Calculated properties

compound; symmetry; system; functional; remark; γ_surf [J/m^2]; experimental value
beta-trisilicon tetranitride; No. 176; (0001) face, 5.8 Å film; PW91; doubtful: it includes the strain energy of another functional's geometry; 2.63; Si3N4 (phase not stated): mean surface energy 1.8 J/m² (clean powder surface)
tantalum(III) nitride; No. 189; (10-10) face, 15.1 Å film; LDA; doubtful: it includes the strain energy of another functional's geometry; 3.90; -
Sc2CSe; R-3m; (11-20) surface, 5.3 Å film; PBEsol; doubtful: it includes the strain energy of another functional's geometry; 1.82; -
RuCoGeSi; P21; (100) surface, 13.9 Å film; PBEsol; -; 2.20; -
Fe4Co; No. 87; (110) face, 9.0 Å film; PBE; -; 2.57; -
CeCo2Si2; No. 139; (100) face, 5.8 Å film; PBE; doubtful: it includes the strain energy of another functional's geometry; 1.89; -
hcp Cd; P63/mmc; (0001) surface, 7.9 Å film; PW91; doubtful: it includes the strain energy of another functional's geometry; 0.14; Cd (phase not stated): mean surface energy 0.67 J/m² (573 K)
bcc indium metal; -; (001) face, 7.4 Å film; LDA; doubtful: it includes the strain energy of another functional's geometry; 0.56; In (I4/mmm): mean surface energy 0.6 J/m²
molybdenum mononitride; No. 194; (11-20) face, 4.3 Å film; vdW-DF-cx; doubtful: it includes the strain energy of another functional's geometry; 2.98; -
TiTaCo2Si2; No. 31; (100) face, 5.5 Å film; PBEsol; -; 3.08; -
GeSb2Se2Te2; No. 166; (10-11) face, 11.0 Å film; r2SCAN+SOC; doubtful: it includes the strain energy of another functional's geometry; 0.10; -
AgCuAl3; P3m1; (11-20) surface, 4.2 Å film; PBEsol; -; 0.99; -
zinc-blende gallium monoarsenide; No. 216; (110) face, 8.1 Å film; PBEsol; doubtful: it includes the strain energy of another functional's geometry; 0.71; surface energy 0.86 J/m² (zinc-blende, (110) face)
MnP-type iridium monosilicide; -; (001) face, 9.5 Å film; PBE; -; 2.15; -
TaNbN2; No. 164; (10-10) face, 5.0 Å film; PET-OMAD-S (machine-learned potential); -; 1.98; -
Nb2V2CN3; No. 8; (010) face, 6.1 Å film; PET-MAD-S 1.6 (machine-learned potential); -; 2.52; -
t-tellurium; -; (0001) face, 8.0 Å film; r²SCAN; doubtful: it includes the strain energy of another functional's geometry; 0.59; -
GaAl2PAs2; P3m1; (11-20) surface, 7.9 Å film; PET-OMat-S (machine-learned potential); -; 0.69; -
LaCoSi; P4/nmm; (100) surface, 4.1 Å film; SevenNet-0 (machine-learned potential); -; 1.10; -
Fe3Co2Pd; Cmmm; (100) surface, 4.0 Å film; EAM (force field); -; 1.67; -
SnSiO4; No. 65; (010) face, 6.4 Å film; PBE; doubtful: it includes the strain energy of another functional's geometry; 0.85; -
rutile tin(IV) oxide; No. 136; (110) face, 6.7 Å film; rigid-ion Morse (force field); -; 1.83; -
Ir2ZnB2; No. 139; (101) face, 8.7 Å film; vdW-DF; doubtful: it includes the strain energy of another functional's geometry; 2.07; -
Pt2GeSi; No. 11; (010) face, 3.7 Å film; PET-OMAD-S (machine-learned potential); -; 1.16; -